DFT results

compound & space group & case & method & remark & result \\
\hline
La₂MgSiO₆ & R3̄ & element: O, temperature: 1200, vacancies: 4 & PET-MAD corrected by r²SCAN+U, by classical dynamics & - & log₁₀ of the oxygen self-diffusion coefficient (or its upper limit) from molecular dynamics with a DFT-corrected interatomic potential at 1200 K with 4% of O sites vacant -6.80 cm²/s; base-10 logarithm of the oxygen ion conductivity (or its upper limit) at 1200 K with 4% vacancies on the oxygen sublattice from molecular dynamics using a DFT-corrected interatomic potential -1.34 S/cm; O diffusion activation energy E_a (4% of O sites vacant, MD with a DFT-corrected MLIP) 0.75 eV \\
La7Ti8Sb8AsO48 & P3 & - & HSE06 & - & low-frequency dielectric constant 19.7 \\
Tl₂WO₆ & P1̄ & - & HSE06 & - & magnetic moment 0.00 μ_B/atom \\
NaLiCd₂Al₂F₁₂ & I4₁/acd & - & r²SCAN+rVV10 & - & bulk modulus B 69 GPa \\
PbCd₂S₃ & Pmn2₁ & carriers: holes & HSE06 & - & hole mass m_h along the lowest-mass direction with the HSE06 hybrid functional 0.31 m_e; HSE06 hole effective mass along the heaviest direction 5.13 m_e; assured valence-band density of states effective mass at the HSE06 level 2.00 m_e; valence-band N_v*K* at the HSE06 level 4.9; assured p-type complexity factor at the HSE06 level 4.9; minimum vertical separation between the two highest valence bands near the VBM (HSE06) 0.04 eV \\
(102) LiAl₅Sb₄Te₂ surface & C2 & - & r²SCAN+rVV10 & - & surface energy per unit area 0.63 J m⁻² \\
(211) Ni₂B surface & I4/mcm & - & r2SCAN & on (211), next to Ni & r2SCAN activation energy for CH₄ dissociation from the gas phase 0.62 eV; r2SCAN activation energy for dissociation of adsorbed CH₄ 0.76 eV; CH₄ dissociation TS energy (r2SCAN) 0.62 eV; r2SCAN energy of CH₄ fragments coadsorbed on neighboring sites 0.14 eV \\
Ca₂CrN₃ & C2/c & - & r2SCAN & - & formation energy per atom -1.12 eV atom⁻¹ \\
LiCuSiS₃ & Cc & - & DD-r²SCANH with spin-orbit coupling & - & theoretical E_g 3.36 eV \\
Rb₂NaGaF₆ & Fm3̄m & - & r2SCAN & - & ε_elec from r2SCAN 2.10 \\
Ba2OsO6 & P-3m1 & - & r2SCAN & - & shear modulus G 41 GPa; E 106 GPa \\
Sr₈Fe₇WO₂₄ & Pm3̄m & neutral missing oxygen atom (v_O) & r²SCAN+U & - & change in total cell magnetization due to one vacancy 2 Bohr magnetons \\
Ba7Mg2Au10 & Immm & - & r2SCAN & - & surface energy γ of the lowest-energy face in its most stable termination 0.35 J m⁻² \\
(111) VMo₇ surface & P4/mmm & - & r2SCAN & - & WF 4.12 eV \\
Ni₄B₂P & Pnma & - & LDA & - & magnetic moment 0.00 μ_B/atom \\
MgZnTe₂ & I4̄2d & - & r2SCAN & - & ε_elec from r2SCAN 6.21 \\
NaSiSe₂ & P2/c & - & r2SCAN & - & formation energy per atom -0.85 eV atom⁻¹ \\
chalcopyrite GaAlAs₂ & - & - & HSE06 & - & average volume per atom 22.9 A^3/atom \\
Sn₂SbAs & R3̄m & - & r²SCAN+rVV10 & - & magnetic moment 0.00 μ_B/atom \\
Mo₄Ni₆AlSi & R3̄m & - & r2SCAN & - & average volume per atom 12.2 A^3/atom \\
(0001) Ni₈In₄TaTe₈ surface & P6₃/mmc & treated as non-magnetic & r²SCAN+rVV10 & - & surface energy per unit area 0.91 J m⁻² \\
Y3BiO7 & P-1 & (012) surface & r2SCAN & - & surface energy per unit area 0.90 J m⁻² \\
Rb₄Hf₄SnO₁₂ & P3̄m1 & - & r2SCAN & - & theoretical minimum direct band gap 4.10 eV \\
Rh₄Pd₂Be₅ & I4mm & - & r2SCAN & - & ρ 9.14 g/cm^3; energy relative to competing phases 26 meV atom⁻¹; cohesive energy per atom 5.03 eV atom⁻¹; N(E_F) 0.43 per eV per atom \\